DD-PBE0 on HSE06 geometries predicts that the Hf-Y pair (Hf_Zr–Y_Zr) in monoclinic zirconia (charge +1, spin 1, about C1 symmetry, nucleus: O with 2 Zr at 2.01 to 2.14 Å and 1 Y at 2.17 Å, 2.83 Å from the atom with the most spin) has an isotropic hyperfine interaction with the oxygen-17 nucleus of -3.50 MHz, an axial component of the ¹⁷O hyperfine tensor, (A∥ − A_iso)/2 of -3.20 MHz, an e²qQ/h for ¹⁷O of -0.80 MHz and a Voronoi spin population of the atom of 0.041 electrons.
rev-vdW-DF2//r2SCAN+rVV10 predicts that the reaction O-H* + Si2Cl6 → O-Si(SiCl3)Cl2* + HCl (first ligand exchange; SiCl3 = trichlorosilyl) on SiO2(0001) face of α-quartz with a geminal silanol density of 9.7 per nm² (1.44 nm² slab cell) (remark: not checked against measurements) has a reactant adsorption energy (negative if bound) of -0.43 eV, an energy of the separated products relative to the separated reactants of -0.08 eV, a reaction energy at the most stable site found, from separated reactants to separated products of -0.24 eV, a product-complex energy relative to the separated reactants (products adsorbed, not yet desorbed) of -0.39 eV and a desorption energy E_des (gaseous product) of 0.31 eV.
HSE06 ΔSCF on r2SCAN+rVV10 geometries predicts that a C atom (bonded to H and 2 C, and to Ga of the surface) of intact adsorbed Pt(MeCp)Me3 on bare GaN (10-10) substrate (θ = 1.01 nm⁻²) (remark: not checked against measurements; partly dissociated, with a bond stretched by over 18%; at best metastable, as a reacted form is lower) has a core-level C 1s binding-energy shift (relative to C bonded to H, 2 C and Pt in gaseous Pt(MeCp)Me3, 1.41, 1.43 and 2.33 Å from its heavy neighbours) of -1.35 eV.
r²SCAN predicts that a Zn atom (bonded to 4 O at 1.89 to 2.14 Å) in amorphous indium gallium zinc oxide with an atomic ratio of In:Ga:Zn = 3:2:1 (pristine, quenched model 3) (remark: such values missed their lab check; a learned potential made the glass) has a ⁶⁷Zn C_Q of 27.1 MHz and an asymmetry parameter of the nuclear quadrupole interaction of 0.88.
DD-RSH-CAM gives a Pt interstitial in hafnium silicate (HfSiO4) (No. 141) a distance between Pt and its nearest neighbor O in the +4 charge state of 1.95 angstrom, a distance between Pt and its nearest neighbor O in the +3 charge state of 1.96 angstrom, a distance between Pt and its nearest neighbor O in the +2 charge state of 1.96 angstrom, a distance between Pt and its nearest neighbor O in the +1 charge state of 2.00 angstrom, a distance between Pt and its nearest neighbor O in the 0 charge state of 1.99 angstrom and a distance between Pt and its nearest neighbor Si in the -2 charge state of 2.20 angstrom.
rev-vdW-DF2 gives the reaction cyclo[CH2CH2CH2CHCH]* → cyclo[CH2CH2CHCHCH]* + H* on Al-terminated Ni2Al3(10-11) (remark: not checked against measurements) a reaction energy with each species adsorbed separately of -0.03 eV.
rev-vdW-DF2 predicts that the surface step CHCCHO* + O* → CHCCO* + OH* on the (100) face of rhodium (remark: not checked against measurements) has a reaction energy with each species adsorbed separately of -0.05 eV.
PBEsol on rescaled r2SCAN geometries gives I trapped at a vacancy of Ir in iridium oxide (IrO2) (No. 136) (remark: not checked against measurements; the small cell strains the interstitial, raising its energy) a base-10 logarithm of the number of vacancies per host atom needed to bind half of the iodine atoms at 100 °C of -108.8, a base-10 logarithm of the number of vacancies per host atom needed to bind half of the iodine atoms at 400 °C of -60.3 and a base-10 logarithm of the number of vacancies per host atom needed to bind half of the iodine atoms at 800 °C of -37.9.
PBE0-D3(BJ)//ωB97X-D3(BJ) predicts that the gas-phase abstraction Ir(EtCp)(CO)2 + Cl → Ir(cyclo[C(CH2CH2)CHCHCHCH])(CO)2 + HCl (remark: the same calculation in ωB97M-V missed its lab check on transition metals' reaction enthalpies) has an enthalpy of reaction at 298 K of -13.4 kJ/mol.
PBE0-D3(BJ)//ωB97X-D3(BJ) predicts that the gas-phase dipolar dissociation e⁻ + WCl5(py) → WCl4(py)⁺ + Cl⁻ + e⁻ (py: pyridine) (remark: not checked against measurements) has a thermochemical threshold at 0 K of 6.49 eV.
PBEsol gives the polar Pca2₁ phase of ZrO2 with 6.25 cat.% Zn and 6.25 cat.% Mo (zero stress, single Zr28Zn2Mo2O64 SQS cell, homogeneous polarization switching with polar and spacer layers interchanged) (remark: not checked against measurements) a polarization switching barrier of 27.8 meV per formula unit, an end-point energy difference of the switching path (final minus initial) at fixed dopant arrangement of 12.1 meV per formula unit and a spontaneous polarization Ps (half the switched charge along c) of 47.3 μC cm⁻².
RPBE predicts that HBr adsorbate on the clean (110) surface of niobium (undissociated, 0.81 molecules/nm²) (remark: at best metastable, as a reacted form is lower in r2SCAN+rVV10) has a minimum Br-Nb distance between adsorbate Br and surface Nb of 2.99 angstrom.
r²SCAN gives layered hexagonal Zn0.67Mg0.33O with La donors on 4.17% of the cation sublattice and compensating metal-site vacancies on 2.08% of it, flat layers imposed (zero external stress, random alloy modelled by one Zn29Mg16La2O48 SQS) (remark: not checked against measurements) a lattice constant a of 3.479 angstrom and a cell length c of 4.404 angstrom.
binary-encounter-Bethe (BEB) theory on G0W0 levels//ωB97X-D3(BJ) predicts that gaseous Al(iPr)2 (name: diisopropylaluminium) (remark: not checked against measurements) has a total electron-impact ionization cross section Q_ion(8 eV) of 0.209 Å², a total electron-impact ionization cross section Q_ion(10 eV) of 0.842 Å², a total electron-impact ionization cross section Q_ion(12 eV) of 1.66 Å², a total electron-impact ionization cross section Q_ion(15 eV) of 4.24 Å², a total electron-impact ionization cross section Q_ion(20 eV) of 9.47 Å² and a total electron-impact ionization cross section Q_ion(30 eV) of 16.5 Å².
r2SCAN+rVV10 gives Cl-substituted α-MoO3(010) (initially bare, 1.5 O replaced per nm², 2 Cl per replaced O) (lateral cell area of 1.29 nm²) (remark: a rebuilt layer, which a real surface needn't reach; from a provisional projection; the slab may be too thin) an average ICOHP of the Cl-Mo bonds for added Cl coordinated to 1 Mo of -4.62 eV and an average covalent bond order ICOBI between Cl and Mo for newly added Cl bonded to 1 Mo of 0.84.
PBEsol on r2SCAN geometries predicts that one impact of a neutral 5 eV Cl atom on bare non-crystalline InGaZnO4 (perpendicular incidence, aimed 0.1 Å off the highest In atom, path 1.69 Å from O (at the top) and 0.10 Å from In (1.2 Å below the top), substrate at 0 K, at maximum force on the projectile) (remark: not checked against measurements; one trajectory, not a mean; a learned potential made the glass) has a potential energy change ΔE_pot from the resting slab and far-off projectile of 2.90 eV.
transition-state theory with Eckart tunneling on ωB97M-V//ωB97X-D3(BJ) predicts that the gas-phase silylation NbI5 + SiHCl3 → Nb(SiCl3)I4 + HI (remark: not checked against measurements) has a log10 per-collision reaction probability (HPL, 100 °C) of -21.1, a log10 per-collision reaction probability (HPL, 200 °C) of -18.1, a log10 per-collision reaction probability (HPL, 300 °C) of -16.1 and a log10 per-collision reaction probability (HPL, 400 °C) of -14.7.
r²SCAN gives an O atom (bonded to 1 Ga and 3 Zn; 3.39 Å from the defect) at an O vacancy holding two H (charge +2; as one H on metal and a hydroxyl; the missing O was bonded to 4 Zn; nearest metals Zn at 1.9 Å, Zn at 1.9 Å, Zn at 2.3 Å, Zn at 2.9 Å and Zn at 3.1 Å) in amorphous ternary oxide containing gallium and zinc in a mole ratio of 1 to 5 (remark: such values missed their lab check; a learned potential made the glass) a C_Q(¹⁷O) of -2.45 MHz and an asymmetry parameter of the nuclear quadrupole interaction of 0.89.
r2SCAN+rVV10 gives an N atom (bonded to 3 H, and to Hf of the surface; donating an H bond to O) of intact adsorbed NH3 on hydroxylated monoclinic HfO2(001), with 7.6 bridging OH per nm² (coverage 0.95 per nm²) a shortest N-H bond distance of 1.01 angstrom, a maximum bond distance r_max(N–H) of 1.02 angstrom, an adsorbate–substrate bond distance d(N–Hf) of 2.37 angstrom, a hydrogen-bond distance from the donated H to the O acceptor of 2.23 angstrom and a z − z(top heavy atom of the adsorbate-free surface) of 1.0 angstrom.
r2SCAN+rVV10 predicts that the etch step (*Ge)(*GeH)2Ge• + CH3F(g) → (*Ge)(*GeH)2GeF + CH3(g) (the dangling bond taking F from CH3F) on Ge(110) with a monolayer of H (one on each outermost Ge atom) (periodic slab with a lateral area of 1.36 nm²) has an equilibrium length of the product's new Ge-F bond of 1.78 angstrom.
G0W0@ωB97X-D3(BJ)//ωB97X-D3(BJ) gives gaseous RuCpCl(CO)2 (name: dicarbonylchloro(cyclopentadienyl)ruthenium) (remark: not checked against measurements) a binding energy of the occupied level numbered 13 from the HOMO, degenerate sets counted once of 16.1 eV, a binding energy of the occupied level numbered 14 from the HOMO, degenerate sets counted once of 18.6 eV, a binding energy of the occupied level numbered 15 from the HOMO, degenerate sets counted once of 19.0 eV, a binding energy of the occupied level numbered 16 from the HOMO, degenerate sets counted once of 19.0 eV, a binding energy of the occupied level numbered 17 from the HOMO, degenerate sets counted once of 22.6 eV and a binding energy of the occupied level numbered 18 from the HOMO, degenerate sets counted once of 23.6 eV.
PBEsol on HSE06 geometries predicts that the Ca-vacancy pair (Ca_Ga–V_O) in beta-gallium oxide (charge +3, spin 1, on the Ga site with 4 O at a mean 1.84 Å and the O site with 3 Ga at a mean 1.91 Å, about C1 symmetry, nucleus: Ga with 4 O at 1.82 to 1.86 Å, 3.38 Å from the atom with the most spin) (remark: the isotropic part lacks core polarization) has an isotropic hf interaction constant a of ⁶⁹Ga of -10.5 MHz and a ⁶⁹Ga anisotropic hyperfine parameter b (A∥ = a + 2b) of 0.36 MHz.
binary-encounter-Bethe (BEB) theory on Hartree-Fock orbitals with an ωB97M-V threshold gives gaseous TeO2Cl (name: chlorodioxotellurium) (remark: this method missed its lab check) a σ_max (total electron-impact ionization) of 9.14 Å².
DD-r2SCAN predicts that Zn at the Y position in cubic yttrium oxide (No. 206) (6-fold O-coordinated Y site, mean distance 2.28 Å, total magnetic moment 3 μB for q = +2 and 2 μB for q = +1, metastable configuration for q = +1) (remark: the same atoms are lower as another defect; the spin is unsure; the host also self-traps holes; such values missed their lab check) has a vertical optical ionization energy, hole to the valence band, initial charge state +2 of 2.59 eV.